Computed values

Compound & Case & Method & Surface energy [J/m2] \\
\hline
(110) NaCl-type ThS surface & 8.0 Å thick film & PBEsol & 1.49 \\